Calculated properties

Compound  Symmetry  Functional  Result
SrBiAlS4  P21/m  HSE06  calculated smallest valence-to-conduction band separation at the same k-point 2.70 eV; calculated band gap in the presence of spin-orbit coupling 2.20 eV; calculated E_g^dir (with SOC) 2.27 eV
Na6HF5  C2/m  r²SCAN  elastic constant C46 6.1 GPa
Y3Re2O10  C2/m  r²SCAN  energy separation to the next valence band of the same spin 0.81 eV
AgBi2SbS6  R3  r2SCAN+rVV10  in-plane electron effective mass m*_ab 1.9 m0; effective mass of electrons along the crystallographic c axis 2.6 m0
Sr2NiPdIn4  Amm2  r²SCAN  average partial charge on strontium by Bader partitioning 1.34 e; average partial charge on nickel by Bader partitioning -0.74 e; average partial charge on palladium by Bader partitioning -1.07 e; average partial charge on indium by Bader partitioning -0.22 e
Sr2CaS3  Immm  r2SCAN+rVV10  shortest Ca–S bond length 2.88 Å; shortest Sr–S bond length 2.96 Å
Mg5Ni9P7  P-6  r²SCAN  formation enthalpy -0.6 eV per atom
BaMgAg  Pnma  r²SCAN  interband imaginary permittivity ε″ at 3 eV 6.4; interband imaginary permittivity ε″ at 5 eV 2.9
K7Ag3O8  P1  r2SCAN shifted to the HSE06 gap  calculated absorption onset energy minus bandgap 0.16 eV; photon energy hν at the 10 per micron onset of direct absorption 2.99 eV; α_direct at λ = 589 nm 0.00 per μm; ideal solar cell efficiency for a 0.5 μm thick absorber with direct absorption only 6.6 %
C18H28CuN6O10  P-1  r2SCAN+rVV10  magnetization M 0.0 μ_B/atom
CsLiHfS3  Cmcm  r²SCAN  V/N 24 Å³/atom
Nb2Rh5Pt5  C2/m  r²SCAN  N(E_F) including spin-orbit coupling 0.84 per eV per atom; binding energy per atom relative to free atoms (SOC included) 5.87 eV per atom